Calculated properties

* monoclinic Ti$_{2}$O$_{3}$(CNO)$_{2}$ (Cm): r²SCAN+rVV10 (remark: without LO-TO splitting) highest zone-center phonon frequency 2252 cm⁻¹
* orthorhombic Rb$_{2}$PtSe$_{2}$ (Immm): r²SCAN+rVV10 (remark: without LO-TO splitting) highest zone-center phonon frequency 215 cm⁻¹
* double perovskite Ba$_{2}$ScNbO$_{6}$: r2SCAN (remark: without LO-TO splitting) highest zone-center phonon frequency 794 cm⁻¹
* monoclinic Rb$_{2}$ZnTe$_{3}$ (C2/m): r²SCAN+rVV10 (remark: without LO-TO splitting) highest zone-center phonon frequency 190 cm⁻¹
* monoclinic Cd$_{3}$UO$_{6}$ (P2$_{1}$/c): r2SCAN (remark: without LO-TO splitting) highest zone-center phonon frequency 701 cm⁻¹
* cubic K$_{2}$UTiO$_{6}$ (Fm$\bar{3}$m): r2SCAN (remark: without LO-TO splitting) highest zone-center phonon frequency 822 cm⁻¹
* tetragonal PbAl$_{2}$Te$_{4}$ (I422): r²SCAN+rVV10 (remark: without LO-TO splitting) highest zone-center phonon frequency 348 cm⁻¹
* monoclinic ordered LiSb$_{0.5}$As$_{0.5}$ (P2$_{1}$/c): r2SCAN (remark: without LO-TO splitting) highest zone-center phonon frequency 350 cm⁻¹
* monoclinic Mg$_{2}$VN$_{3}$ (Cc): r2SCAN (remark: without LO-TO splitting) highest zone-center phonon frequency 855 cm⁻¹
* tetragonal ScOBr (P4/nmm): r2SCAN (remark: without LO-TO splitting) highest zone-center phonon frequency 600 cm⁻¹
* monoclinic Ho$_{2}$ZnTiO$_{6}$ (P2$_{1}$/c): PBEsol (remark: without LO-TO splitting) highest zone-center phonon frequency 706 cm⁻¹
* scheelite-type TlReO$_{4}$: r2SCAN (remark: without LO-TO splitting) highest zone-center phonon frequency 987 cm⁻¹
* monoclinic Pb$_{2}$(C$_{2}$O$_{4}$)Cl$_{2}$ (C2/m): r2SCAN (remark: without LO-TO splitting) highest zone-center phonon frequency 1649 cm⁻¹
* LaI2Br (Cmcm): r²SCAN+rVV10 (remark: without LO-TO splitting) highest zone-center phonon frequency 163 cm⁻¹
* tetragonal CsTaO$_{2}$F$_{2}$ (P4/mmm): HSE06 (remark: without LO-TO splitting) highest zone-center phonon frequency 558 cm⁻¹
* triclinic Na$_{2}$(NO$_{2}$)(NO$_{3}$) (P1): r2SCAN (remark: without LO-TO splitting) highest zone-center phonon frequency 1428 cm⁻¹